First-principles data

r²SCAN+rVV10 run on Rb4SbBr (P4/mmm, no. 123) finished: total magnetic moment per atom = 0.00 Bohr magnetons per atom
r²SCAN+DMFT on the frontier bands at 600 K run on Cs3CuO3 (Cmcm, no. 63), bands: r2scan, kelvin: 600 finished: instantaneous local magnetic moment along one axis from DMFT on the frontier bands = 1.98 μ_B